* near-interface Si dangling bond (back bonds: 2 Si, 1 O) in HfSiO4 on Si(001), 0.7 Å into the Si from interface 1, the upper (001) face of Si against HfSiO4, total charge 0, reaction: Si• + H2O → Si-OH + H: HSE06 + transition-state theory with a kT/h prefactor (remark: one path at one site in one model; the released atom ends up bonded, not free; more than one step, with one saddle converged; not checked against measurements) log10(k_reverse [s⁻¹]) at 125 °C, incl. ZPE 1.7, log10(k_reverse [s⁻¹]) at 400 °C, incl. ZPE 6.5